* Ti5Mo (P-1), (110) surface, 10.5 Å film: LDA work function 3.46 eV
* CrMnSe4 (P2/m), sheet, 1 layer: HSE06 work function 6.07 eV
* Y3NiGa3Sn2 (P-62m), (10-10) surface, 12.4 Å film: PBEsol work function 3.47 eV
* tetragonal Mo4Zr (100) surface (I4/m, tetragonal), 3.6 Å film: r2SCAN work function 4.25 eV
* tetragonal PtRh (110) surface (I4_1/amd, tetragonal), 6.8 Å film: PBEsol work function 4.88 eV
* SrCuMnGe2 (I-4m2), (100) surface, 4.2 Å film: r2SCAN work function 3.14 eV
* tetragonal WNbTa4 (110) surface (P4/mmm, tetragonal), 6.9 Å film: PBEsol work function 4.81 eV
* tetragonal In2Ni9La (100) surface (P4/mbm, tetragonal), 12.3 Å film: r2SCAN work function 4.46 eV
* NiSn2 (Pnma), (100) surface, 10.1 Å film: r²SCAN+rVV10 work function 4.40 eV
* hexagonal GaCoY (10-10) surface (P-62m, hexagonal), 6.0 Å film: PBEsol work function 3.26 eV
* orthorhombic PdRu6Nb5 (001) surface (Immm, orthorhombic), 12.7 Å film: HSE06 work function 4.62 eV
* orthorhombic GaPd2Y (110) surface (Pnma, orthorhombic), 7.6 Å film: HSE06 work function 3.89 eV
* trigonal Bi2AgPt (10-10) surface (P-3m1, trigonal), 11.5 Å film: LDA work function 4.34 eV
* Nb2HfGe, (001)-oriented film, about 8 Å thick (on the ordered crystal's own axes), with Ta for the outermost Nb: PBEsol work function 4.38 eV
* LaYAgAl (P4mm), (110) surface, 7.6 Å film: v2-sregTM work function 3.24 eV
* In2Al (C2/c), (001) surface, 8.9 Å film: HISS work function 4.01 eV
* tetragonal AlAg (100) surface (P4/mmm, tetragonal), 12.8 Å film: PBEsol work function 4.20 eV
* VW5Mo6 (Immm), (001) surface, 19.9 Å film: r2SCAN work function 4.69 eV
* orthorhombic In2Au3Pd6Sb (001) surface (Immm, orthorhombic), 6.4 Å film: PBEsol work function 4.74 eV
* tetragonal ZnFeTa4 (101) surface (P4/mcc, tetragonal), 3.9 Å film: LDA work function 3.88 eV
* Ta2W3 (R-3m), (0001) surface, 13.9 Å film: PBEsol work function 4.08 eV
* monoclinic AgCr2S4 (001) surface (C2/m, monoclinic), 5.3 Å film: HSE06 (remark: doubtful) work function 5.42 eV
* tetragonal Al4Ag2Ni (100) surface (I4mm, tetragonal), 7.1 Å film: v2-sregTM (remark: doubtful: the cells may differ in a second way, such as a distortion that only some of them made, so their differences needn't come from the stated change) work function 4.29 eV
* rhombohedral AlCu6 (10-11) surface (R-3m, rhombohedral), 11.2 Å film: r2SCAN work function 4.43 eV